r²SCAN+rVV10 run on CuCrP2S6 (space group P21/c) finished: formation energy = -0.51 eV atom⁻¹
DFT-r2SCAN run on CdIn₂GeN₄ (space group Cmc2₁, no. 36) finished: formation energy = -0.07 eV atom⁻¹
DFT-r2SCAN run on MnPd3 (space group P63/mmc) finished: formation energy = -0.34 eV atom⁻¹
r²SCAN+U run on Pb₂Mn₂Si₂O₉ (space group Pca2₁, no. 29) finished: formation energy = -2.33 eV atom⁻¹